| crystal | space group | system | theory | result |
|---|---|---|---|---|
| Nb2S5 | P2/m | - | LDA | density of states at the Fermi level 0.732 states/eV per atom |
| Pd₃PtGe₂Ga₂ | Pm, #6 | - | vdW-DF | density of states at the Fermi level 0.280 states/eV per atom |
| AlVRe2 | F-43m | +1.5% uniaxial strain along [001] | GGA-PBEsol | density of states at the Fermi level 0.934 states/eV per atom; mean carrier speed at the Fermi energy 3.715 10⁵ m/s; energy relative to the unstrained structure 0.984 meV atom⁻¹; uniaxial tensile stress (negative in compression) 1.623 GPa |
| Ti₂Se₂STe | P3m1, #156 | - | LDA | density of states at the Fermi level 0.508 states/eV per atom |
| ditantalum silicide | I4/mcm, #140 | - | GGA-PBEsol | density of states at the Fermi level 0.512 states/eV per atom |
| TiSnS2Se2 | - | sheet, +3% biaxial strain in its plane | revPBE | density of states at the Fermi level 0.224 states/eV per atom |
| InGaNAs | P3m1, #156 | uniaxial [11̄00] strain of +3.6% | GGA-PBEsol | density of states at the Fermi level 0.356 states/eV per atom; energy relative to the unstrained structure 3.271 meV atom⁻¹; uniaxial tensile stress (negative in compression) 1.112 GPa |
| V₂CO | R3̄m, #166 | biaxial ε∥ = +1%, (0001) plane | GGA-PBE | density of states at the Fermi level 0.539 states/eV per atom; mean carrier speed at the Fermi energy 3.972 10⁵ m/s; half-trace of the in-plane stress tensor (compression negative) 4.636 GPa |
| Mn2AsBr | P3m1 | on the lattice of Mn2PBr | TPSS | density of states at the Fermi level 0.416 states/eV per atom; mean carrier speed at the Fermi energy 1.593 10⁵ m/s; largest single-site spin moment (m_max) 3.674 Bohr magnetons |
| L12 Pt3In | Pm-3m | -1.6% biaxial strain in the (111) plane | LDA | density of states at the Fermi level 0.760 states/eV per atom; mean carrier speed at the Fermi energy 3.978 10⁵ m/s; energy relative to the unstrained structure 10.63 meV atom⁻¹; half-trace of the in-plane stress tensor (compression negative) -7.092 GPa |
| TaMoSe3Te | P3m1 | - | PBE+D3(BJ) | density of states at the Fermi level 0.849 states/eV per atom |
| gallium nitride | P6̄m2, #187 | - | revPBE | density of states at the Fermi level 0.261 states/eV per atom; mean carrier speed at the Fermi energy 5.058 10⁵ m/s |
| CaCu5-type LaCu₅ | - | - | PW91 | density of states at the Fermi level 0.658 states/eV per atom |
| ScGe2InTe5 | P3m1 | - | r2SCAN+rVV10 | density of states at the Fermi level 0.100 states/eV per atom |
| vanadium nitride | Fm3̄m, #225 | pressure: 9 GPa | GGA-PBEsol | density of states at the Fermi level 0.813 states/eV per atom; mean carrier speed at the Fermi energy 4.698 10⁵ m/s |
| CdAuSb | P4/nmm, #129 | pressure: 4 GPa | vdW-DF-cx | density of states at the Fermi level 0.240 states/eV per atom |
| Co2ZrSi2 | I4/mmm | - | r²SCAN | density of states at the Fermi level 0.408 states/eV per atom |
| Ta₂O₃Se | P3m1, #156 | - | optB88-vdW | density of states at the Fermi level 1.412 states/eV per atom |
| VWC₂ | P6̄m2, #187 | applied [11̄00]–[0001] shear of +4.5% | GGA-PBE | density of states at the Fermi level 0.534 states/eV per atom; mean carrier speed at the Fermi energy 4.689 10⁵ m/s |
| Ag2CuSn | P21/m | +4.5% biaxial strain in the (100) plane, other dimensions held | LDA | density of states at the Fermi level 0.276 states/eV per atom; energy relative to the unstrained structure 45.34 meV atom⁻¹; half-trace of the in-plane stress tensor (compression negative) 8.871 GPa |
| CoNi₃Si₄ | Pm, #6 | - | r²SCAN | density of states at the Fermi level 0.238 states/eV per atom |
| Nb₂SC | Imm2, #44 | - | GGA-PBE | density of states at the Fermi level 0.221 states/eV per atom; mean carrier speed at the Fermi energy 3.254 10⁵ m/s |
| TaWAl | P6̄m2, #187 | - | GGA-PBEsol | density of states at the Fermi level 0.623 states/eV per atom; mean carrier speed at the Fermi energy 4.895 10⁵ m/s |
| Gd₂Au₂GaP | P6̄m2, #187 | pressure: 6 GPa | GGA-PBEsol | density of states at the Fermi level 0.581 states/eV per atom; spin polarisation of the electronic states near the Fermi level 18.50 %; largest single-site spin moment (m_max) 6.967 Bohr magnetons |